Simulation summary

r²SCAN+rVV10 gives a gain peak (mostly the O-H stretch of OH bonded to Hf; the lower in wavenumber of 2 such) in the infrared difference spectrum (after less before, reacting groups only, field normal to the surface, 20 cm-1 line width) of the step O-HfCl(OH)2* + H2O → O-Hf(OH)3* + HCl (earlier: HfCl4 binds at O-H and loses Cl as HCl, then H2O replaces the grafted group's Cl with OH, releasing HCl (twice)) on α-cristobalite SiO2(101) with 4.9 single silanols per nm² (1.6 nm² cell) (remark: such values missed their lab check in r2SCAN+rVV10; the product may have lower forms) a ν̃_harm of 3815 cm^-1.